DFT results

* TlAuCdS2 [P2/c], on the lattice of TlAgCdS2: PET-MAD-S 1.6 (machine-learned potential) modulus of rigidity (Hill average) 6.42 GPa, Young's modulus E in the Hill approximation 17.54 GPa, Hill-averaged Poisson ratio 0.366, longitudinal wave speed cL in a polycrystal 2.038 km s⁻¹, isotropic aggregate VS 0.937 km s⁻¹, Debye temperature derived from elastic moduli 105.8 K
* Ti2Cu7 [C2/m, monoclinic]: EAM (force field) modulus of rigidity (Hill average) 44.90 GPa, Young's modulus E in the Hill approximation 118.4 GPa, Hill-averaged Poisson ratio 0.318, longitudinal wave speed cL in a polycrystal 4.730 km s⁻¹, isotropic aggregate VS 2.443 km s⁻¹, Debye temperature derived from elastic moduli 344.1 K
* HgCdSeTe [Pmn21]: Stillinger-Weber (force field) modulus of rigidity (Hill average) 20.52 GPa, Young's modulus E in the Hill approximation 53.76 GPa, Hill-averaged Poisson ratio 0.310, longitudinal wave speed cL in a polycrystal 3.254 km s⁻¹, isotropic aggregate VS 1.707 km s⁻¹, Debye temperature derived from elastic moduli 181.7 K
* LiGaSe2 [P-4m2]: PBEsol+D3(BJ) modulus of rigidity (Hill average) 16.24 GPa, Young's modulus E in the Hill approximation 43.61 GPa, elastic modulus C11 96.61 GPa, elastic modulus C12 16.15 GPa, elastic modulus C13 33.35 GPa
* BeHgGe2P4 [Aem2, orthorhombic]: PET-MAD-S 1.6 (machine-learned potential) modulus of rigidity (Hill average) 44.52 GPa, Young's modulus E in the Hill approximation 111.8 GPa, max. Γ phonon freq. (computed cell) 565.3 cm-1, ΔE relative to the I-4 configuration 27.36 meV/atom, Hill-averaged Poisson ratio 0.256, longitudinal wave speed cL in a polycrystal 5.217 km s⁻¹
* RhCo3Ni2Al6 [I4/mmm, tetragonal]: MACE-MPA-0 (machine-learned potential) modulus of rigidity (Hill average) 89.16 GPa, Young's modulus E in the Hill approximation 229.9 GPa, elastic modulus C11 322.6 GPa, elastic modulus C12 82.13 GPa, elastic modulus C13 143.6 GPa, elastic modulus C33 252.0 GPa
* Na2LiMnH6 [P-3m1, trigonal]: PBEsol modulus of rigidity (Hill average) 12.25 GPa, Young's modulus E in the Hill approximation 30.08 GPa, elastic modulus C11 45.62 GPa, elastic modulus C12 10.51 GPa, elastic modulus C13 -2.74 GPa, elastic modulus C33 64.74 GPa
* ordered ScIn0.5Ga0.5O3 [R3, rhombohedral]: PBEsol modulus of rigidity (Hill average) 73.66 GPa, Young's modulus E in the Hill approximation 195.2 GPa, elastic modulus C11 309.2 GPa, elastic modulus C12 162.1 GPa, elastic modulus C13 123.2 GPa
* Zn4AlGaO7 [P63/mmc, hexagonal]: MACE-MPA-0+D3(BJ) (machine-learned potential) modulus of rigidity (Hill average) 47.09 GPa, Young's modulus E in the Hill approximation 128.7 GPa, elastic modulus C11 222.1 GPa, elastic modulus C12 157.2 GPa, elastic modulus C13 102.6 GPa, elastic modulus C33 283.3 GPa
* Sc3Ag2Cu [P-3m1]: MACE-MPA-0 (machine-learned potential) modulus of rigidity (Hill average) 33.66 GPa, Young's modulus E in the Hill approximation 87.57 GPa, elastic modulus C11 123.5 GPa, elastic modulus C12 51.94 GPa, elastic modulus C13 44.51 GPa, elastic modulus C33 130.5 GPa
* Co3Pd2Pt3 [P3m1, trigonal]: MACE-MPA-0 (machine-learned potential) modulus of rigidity (Hill average) 69.81 GPa, Young's modulus E in the Hill approximation 187.7 GPa, elastic modulus C11 330.1 GPa, elastic modulus C12 169.1 GPa, elastic modulus C13 123.4 GPa, elastic modulus C33 322.7 GPa
* RuCo4NiTi2 [R-3m]: PET-OMat-S (machine-learned potential) modulus of rigidity (Hill average) 41.73 GPa, Young's modulus E in the Hill approximation 116.0 GPa, elastic modulus C11 294.9 GPa, elastic modulus C12 130.8 GPa, elastic modulus C13 103.4 GPa, elastic modulus C33 320.1 GPa